Compound, Symmetry, Functional, Remark, ZrTiO4–ZrSnO4 mixing energy (Pmma endmembers as reference) [meV/atom]
O16SnTi3Zr4, "Pmm2, #25", DFT (PBEsol), doubtful: the cell and its end members may not have kept one structure, 2.669